DFT results

Within B3LYP-D4/C-PCM with 12 explicit outer waters, aqueous [Ru(SO4)(H2O)5]⁺ (octahedral, doublet, ligand bound by 1 sulfuryl O; ligand, in any protonation state: sulfate) (remark: a structure keeps a stray imaginary mode) is found to have a mean bond length from Ru to the ligand's sulfuryl O of 2.024 Å, a mean Ru–O(H2O) bond length of 2.067 Å, a count of donated hydrogen bonds to outer-sphere water of 8 and a no. of H-bonds accepted from outer H₂O of 4.